* LiCuCo3O8 (C2/m, #12): r2SCAN+U site moments (Cu) -0.49 μB
* CaRu2Al2B (P4/mmm, #123): DFT (r2SCAN) mean Bader basin volume (Ca) 13.7 Å³, mean Bader basin volume (Ru) 23.6 Å³, mean Bader basin volume (Al) 13.2 Å³, mean Bader basin volume (B) 9.7 Å³
* ThAu (Cmcm, #63): DFT (r2SCAN) states at the Fermi level per eV per atom of its element (Th 6d) 0.96, states at the Fermi level per eV per atom of its element (Th 5f) 0.30, states at the Fermi level per eV per atom of its element (Au 5d) 0.088
* SmCo9Si4 (I4/mcm): DFT (r2SCAN) mean Bader basin volume (Sm) 16.7 Å³, mean Bader basin volume (Co) 11.6 Å³, mean Bader basin volume (Si) 12.2 Å³
* C7H12N2O2 (P-1, #2): r2SCAN+rVV10 energy above hull 120 meV/atom, cohesive energy 4.55 eV/atom, density 1.42 g/cm³
* Ba2UMg2As4 (C2/m, #12): r2SCAN+rVV10 states at the Fermi level per eV per atom of its element (Ba 5d) 0.063, states at the Fermi level per eV per atom of its element (U 6d) 0.075, states at the Fermi level per eV per atom of its element (U 5f) 1.34, states at the Fermi level per eV per atom of its element (As 4s) 0.002, states at the Fermi level per eV per atom of its element (As 4p) 0.067
* FrNiVF6 (Imma, #74): r2SCAN+U shifted to the HSE06 gap refractive index at 589 nm (along a) 1.57, refractive index at 589 nm (along b) 1.54, refractive index at 589 nm (along c) 1.57
* Remeika phase La3Ir4Sn13: DFT (r2SCAN) volume 23.7 Å³/atom
* La8Si5As (I-4, #82): DFT (r2SCAN) resistivity times mean free path along worst axis 45.5 ×10⁻¹⁶ Ω m²
* NiPdAs6 (C2/m, #12): DFT (r2SCAN) volume 19.3 Å³/atom
* thoreaulite (SnTa2O6): DFT (r2SCAN) hole mass (at 43° from the normal to the bc plane) 0.56 m_e, hole mass (at 43° from c) 2.0 m_e, hole mass (along b) 5.7 m_e
* MgSnP (C2/m): r2SCAN+rVV10 mean Bader basin volume (Mg) 7.3 Å³, mean Bader basin volume (Sn) 29.2 Å³, mean Bader basin volume (P) 41.7 Å³